{"compound": "bare amorphous InGaZnO4", "system": "Si atom (in H8NSi3; bonded to 2 H and N, and to O of the surface) of reacted trisilylamine (split into H8NSi3 (on O and Zn) and H (on Ga)), coverage 0.86 per nm²", "method": "r2SCAN+rVV10", "remark": "one small patch, and a learned potential made the glass; other products may be lower", "minimum Si–H bond length [angstrom]": 1.48, "longest Si-H bond distance [angstrom]": 1.49, "bond length d(Si-N) [angstrom]": 1.82, "r(Si_ads–O_surf) [angstrom]": 1.59, "vertical position with respect to the top non-H surface atom prior to adsorption [angstrom]": 1.2}
{"compound": "W2OsB2", "space_group": "Pnnm", "system": "after r2SCAN structural relaxation, unit cell with c < a < b", "method": "r2SCAN + SOC", "Sharvin conductance per unit area through the (001) plane [×10¹⁵ S/m²]": 0.582, "Sharvin conductance per unit area through the (100) plane [×10¹⁵ S/m²]": 0.338, "Sharvin conductance per unit area through the (010) plane [×10¹⁵ S/m²]": 0.404, "Sharvin conductance per unit area through the (110) plane [×10¹⁵ S/m²]": 0.375, "Sharvin conductance per unit area through the (101) plane [×10¹⁵ S/m²]": 0.548, "Sharvin conductance per unit area through the (011) plane [×10¹⁵ S/m²]": 0.566}
{"compound": "gas-phase dissociation GaMe2(SMe) → GaMe2 + SMe", "method": "CCSD(T)//ωB97X-D3(BJ)", "remark": "not checked against measurements", "0 K bond dissociation energy [eV]": 3.65}
{"compound": "the gas-phase dissociative electron attachment e⁻ + Nb(NtBu)(NEt2)2 → Nb(NEt2)2 + NtBu⁻", "method": "ωB97M-V//ωB97X-D3(BJ)", "remark": "not checked against measurements", "thermochemical onset at 0 K [eV]": 5.07}
{"compound": "thermal ALD of RuSi using Ru3(CO)12 followed by SiH3N(CH3)2 on Ru/Si-terminated CsCl-type RuSi(110)", "system": "doses: 10 Pa for 2 s then 100 Pa for 10 s, with 5 s purges", "method": "a mean-field microkinetic model on rev-vdW-DF2 (worse than guessing on published processes)", "remark": "this model missed its lab check; growth from the precursor alone may be false; the model has no sink for the precursor's carbon, so any that stays limits growth; saturation is unsure, as dense layers rebuild the surface; no growth of RuSi, with solid C favoured; that may be false, as this functional puts deposition too far uphill; not yet steady", "net Ru GPC at 100 °C [atoms/nm²]": 0.020, "net Si GPC at 100 °C [atoms/nm²]": 0.030}
{"compound": "clean Si(001)-2×1, strained by −3.0% in its plane", "system": "reaction Ga (adatom) + Si (top layer) → Ga (top layer) + Si (adatom) (an adatom's exchange into the top layer), 2.22 nm² cell", "method": "r2SCAN+rVV10", "remark": "not checked against measurements; a bare dimer is flat rather than buckled in some state", "reaction energy [eV]": 0.66}
{"compound": "gas-phase dissociative ionization e⁻ + SiH2=NH → SiH2 + NH⁺ + 2 e⁻", "system": "parent molecule: silanimine", "method": "r2SCAN-D4//ωB97X-D3(BJ)", "remark": "not checked against measurements; a ground state's spin is unsure", "thermochemical onset at 0 K [eV]": 18.34}
{"compound": "(111)-oriented SrTiO3/CaTiO3 perovskite superlattice", "system": "1 and 1 cation planes in turn, stress-free, space group Pmn21, pseudocubic axes a ≤ b ≤ c", "method": "LDA", "remark": "not checked against measurements", "cell length a [angstrom]": 3.805, "b [angstrom]": 3.818, "lattice parameter c [angstrom]": 3.818, "volume per formula unit [Å^3]": 55.47, "mean interoctahedral B–X–B bond angle [degrees]": 159.9, "maximum deviation from 90° of the angles between lattice vectors [degrees]": 0.3}
{"compound": "adsorbed PF3 on the Si-terminated (011) facet of PtSi (axes chosen so that b < a < c)", "method": "r2SCAN+rVV10//rev-vdW-DF2", "remark": "the same calculation in rev-vdW-DF2 missed its lab check", "ΔE_ads (negative for stable adsorption) [eV]": -0.71, "formation energy relative to HF(g), PH3(g) and H2(g) [eV]": -2.11}
{"compound": "gaseous Rh(PF3)3", "system": "name: tris(trifluorophosphine)rhodium", "method": "PBE0-D3(BJ)//ωB97X-D3(BJ)", "remark": "not checked against measurements", "VIE [eV]": 8.32, "adiabatic ionization energy [eV]": 7.35, "EA (vertical) [eV]": 2.19, "adiabatic electron affinity E_ea [eV]": 3.12, "anion vertical detachment energy [eV]": 4.10}
{"compound": "O vacancy with 2 added H atoms near the amorphous Al2O3/amorphous InGaZn4O7 interface", "system": "d_int = 0.7 Å (in a-Al2O3, from interface #1)", "method": "HSE06", "remark": "one site in one model; one charge is only metastable; includes a wider rearrangement of the stack; this method missed its lab check", "E(+2/+1) − E_V, with E_V of amorphous InGaZn4O7 [eV]": 6.37, "E(+2/0) − E_V, with E_V of amorphous InGaZn4O7 [eV]": 3.33}
{"compound": "amorphous indium gallium zinc oxide with an atomic ratio of In:Ga:Zn = 1:1:4", "system": "O atom (bonded to 1 Ga and 3 Zn; 2.74 Å from the defect) at an O vacancy holding one H (charge +1; as H on metal; the missing O was bonded to 1 In and 3 Zn; nearest metals Zn at 1.7 Å, Zn at 1.9 Å, In at 2.2 Å, Zn at 2.5 Å and Ga at 3.6 Å)", "method": "HSE06 on r2SCAN geometries", "remark": "such values missed their lab check; a learned potential made the glass", "C_Q(¹⁷O) [MHz]": -3.21}
{"compound": "magnesium-doped ZrO2, monoclinic P21/c polymorph, 3.12% cation-site substitution, 1.56% of O sites vacant as compensation", "system": "epitaxially strained to the (001) plane of the polar phase at +2% biaxial strain, in its own lowest-energy orientation, single Zr31MgO63 SQS", "method": "r2SCAN+rVV10", "average transverse effective charge Z*_T of Mg [e]": 2.27, "average transverse effective charge Z*_T of Zr [e]": 5.26, "average transverse effective charge Z*_T of O [e]": -2.62}
{"compound": "an O vacancy with added N near the interface of amorphous HfO2 on amorphous In3GaZn2O8", "system": "0.1 Å into the amorphous HfO2 from interface 1", "method": "r²SCAN", "remark": "one site in one model; a lower structure may be missing; includes a wider rearrangement of the stack; not checked against measurements", "binding energy with respect to atomic N (positive = exothermic binding) at E_F = E_V of amorphous In3GaZn2O8 [eV]": 3.08, "binding energy of N relative to a free N atom (positive if bound), Fermi level at midgap of amorphous In3GaZn2O8 [eV]": 1.90}
{"compound": "non-crystalline In-Zn oxide of metal composition In:Zn = 1:5", "system": "O atom (bonded to 4 Zn; 2.70 Å from the defect) at interstitial H (charge +1; as a hydroxyl; nearest metals Zn at 2.4 Å, Zn at 2.5 Å, Zn at 2.6 Å, Zn at 2.6 Å and Zn at 2.7 Å)", "method": "LAK on r2SCAN geometries", "remark": "such values missed their lab check; a learned potential made the glass; includes a lasting rearrangement of the glass", "C_Q(¹⁷O) [MHz]": -1.25}
{"compound": "gas-phase conversion of Ta(N(CH3)2)5 to Ta(N(CH3)2)4(SiH3) by SiH4 with elimination of HN(CH3)2", "method": "transition-state theory with Eckart tunneling on ωB97M-V//ωB97X-D3(BJ)", "remark": "not checked against measurements", "log₁₀ of the rate coefficient in cm³ molecule⁻¹ s⁻¹ at 100 °C in the high-pressure limit": -31.4, "log₁₀ of the rate coefficient in cm³ molecule⁻¹ s⁻¹ at 200 °C in the high-pressure limit": -27.7, "log₁₀ of the rate coefficient in cm³ molecule⁻¹ s⁻¹ at 300 °C in the high-pressure limit": -25.2, "log₁₀ of the rate coefficient in cm³ molecule⁻¹ s⁻¹ at 400 °C in the high-pressure limit": -23.5}
{"compound": "Cl-transfer step from adsorbed WCl2 to the W(110) surface, WCl2* → WCl* + Cl*", "method": "r2SCAN+rVV10//rev-vdW-DF2", "remark": "this method puts whole depositions too far uphill", "surface reaction energy ΔE, each adsorbate in its own cell [eV]": -0.05}
{"compound": "porous low-k organosilicate glass (SiCOH) with two methyl groups per three Si atoms (simulated as Si27C18O45H54)", "system": "reaction Si-O + HF → Si-F + H-O of one molecule with one Si-O bond, one site picked for a low-lying TS, d(Si–O) = 1.62 Å, ∠Si–O–Si = 136°, attacked Si bound to 3 O + 1 C, leaving O to 2 Si", "method": "PBE0-D3(BJ) on r2SCAN+rVV10 geometries", "remark": "barely checked against measurements; the glass is a bond-switching model; probably about 0.2 eV too low, to judge by coupled cluster on molecules; the highest of 2 saddles", "ΔE‡ (relative to the separated gas molecule and glass) [eV]": 0.80, "activation energy relative to the molecule's lowest-energy state next to the bond [eV]": 1.19}
{"compound": "wurtzite AlN alloyed with Mg and Ge at 4.17% and 4.17% of the cation sites, respectively", "system": "zero external stress, random alloy modelled by one Al44Mg2Ge2N48 SQS, no domain walls", "method": "PBEsol", "remark": "the same calculation in r2SCAN+rVV10 missed its lab check", "33 component of the piezoelectric strain tensor d [pm/V]": 6.0, "31 component of the piezoelectric strain tensor d [pm/V]": -2.5, "15 component of the piezoelectric strain tensor d [pm/V]": -3.2, "thin-film piezoelectric coefficient d33,f along c, substrate-clamped [pm/V]": 4.50}
{"compound": "reaction 1/2 [RhCl3]2(g) + 3 SiH2Cl2(g) → Rh(s) + 3 SiHCl3(g) + 3/2 H2(g)", "method": "rev-vdW-DF2", "remark": "this method missed its lab check, putting depositions too far uphill", "reaction energy from total electronic energies [eV]": -4.18, "ΔG_rxn (200 °C, each gas at 1 bar) [eV]": -4.54, "ΔG_rxn (300 °C, each gas at 1 bar) [eV]": -4.61, "ΔG_rxn (400 °C, each gas at 1 bar) [eV]": -4.67}
{"compound": "Σ17 [1-10](334) STGB of an fcc iridium bicrystal", "method": "RPBE", "remark": "the same calculation in r2SCAN missed its lab check", "grain boundary formation energy [J/m2]": 1.298}
{"compound": "Sn-substituted Pca2₁ ZrO2, 12.5% of cation sites", "system": "fully relaxed (zero stress), one Zr28Sn4O64 SQS realization, single ferroelectric domain, Voigt axes 1 ∥ long lattice vector and 3 ∥ P counted from fluorite", "method": "r2SCAN+rVV10", "remark": "not checked against measurements", "elastic constant C11 [GPa]": 269, "elastic constant C22 [GPa]": 368, "elastic constant C33 [GPa]": 349, "elastic constant C23 [GPa]": 106, "elastic constant C13 [GPa]": 53, "elastic constant C12 [GPa]": 101}
{"compound": "clean ruthenium (0001) surface", "system": "ordered monolayer of the thiol C12H26S (R-SH → RS* + ½ H2, R = dodecyl)", "method": "optB88-vdW on rev-vdW-DF2 geometries", "remark": "not checked against measurements; a small difference, which magnifies errors", "reaction energy per additional molecule as coverage goes from 3.97 to 4.54 nm⁻² (negative if favourable) [eV]": -3.3, "reaction energy per additional molecule as coverage goes from 4.54 to 5.29 nm⁻² (negative if favourable) [eV]": -2.7}
{"compound": "gaseous SiF3(StBu)", "system": "name: (tert-butanethiolato)trifluorosilane", "method": "ωB97M-V//ωB97X-D3(BJ)", "remark": "not checked against measurements", "VIE [eV]": 9.82, "adiabatic ionization energy [eV]": 9.40, "EA_ad (anion is a loosely bound fragment complex) [eV]": 0.92, "vertical detachment energy of the anion (weakly bound fragments) [eV]": 3.52}